First-principles data

formula	space group	measured	functional	result
trigonal CdSn4Te5 (11-20)	P3m1, trigonal	-	r²SCAN+rVV10	surface energy per unit area 0.4 J/m2
tetragonal PdRhSbY	P4/nmm, tetragonal	-	r²SCAN, from the Fermi surface	average plasma frequency 3.01 eV
trigonal CaCd2P2	P-3m1, trigonal	-	HSE06	assured electron Fermi-surface complexity factor N_v*K* at the HSE06 level 0.9; assured HSE06 electron DOS effective mass 0.14 m_e; smallest HSE06 direct gap between the first and second conduction bands near the band edge (up to 5 eV) 0.19 eV; average effective mass of the heavier carrier (HSE06) 0.57 m_e
orthorhombic InO2Tl	Ima2, orthorhombic	-	r2SCAN	V/N 19 Å³ per atom
monoclinic AsGaO4	P21/c, monoclinic	AsGaO4 (P3121): formation enthalpy = -240.6 kcal/mol, or -1.739 eV/atom (298 K)	r2SCAN	ΔH_f -1.6 eV per atom
rhombohedral B6C2ScZr4	R-3m, rhombohedral	-	phonons alone in r²SCAN, at 300 K	electron λ_mfp (300 K, r2SCAN) 21.1 nm
Hf4ZrN6	Cmcm	-	r2SCAN	ρ_calc 11.26 g/cm³; energy relative to competing phases 24 meV atom⁻¹; cohesive energy per atom 7.33 eV per atom; density of states at the Fermi level 0.23 per eV per atom
orthorhombic Ba2Cu2O5	Pna21, orthorhombic	-	r²SCAN+U	V/N 17 Å³ per atom
monoclinic FeKS2	C2/c, monoclinic	-	HSE06	theoretical lowest direct bandgap 2.24 eV
trigonal O6SrTa2	P-31m, trigonal	-	HSE06, of the electrons alone, at long wavelengths	Δn 0.267; refraction index 1.884
orthorhombic K2Te2	Pbam, orthorhombic	-	r²SCAN+rVV10 with independent particles and HSE06's gap	spread in the absorption edge across light polarizations 1.17 eV; independent-particle electronic dielectric constant 6.57; theoretical maximum solar cell efficiency for a film 500 nm thick 12.7 %; absorption coefficient at 589 nm 0.11 per μm
rhombohedral TiW3 (01-12)	R-3m, rhombohedral	-	r2SCAN	surface energy per unit area 3.4 J/m2